DFT results

KCu4As2 (potassium copper arsenide) (R-3m) (+3% biaxial strain in the (0001) plane, other dimensions held) was studied in DFT (PBEsol), where its calculated electronic band gap equals 0.00 eV.
SrDyMn2O5 (strontium dysprosium manganese oxide) (P4/nmm) was studied in PBE+U, where its formation enthalpy equals -2.81 eV/atom.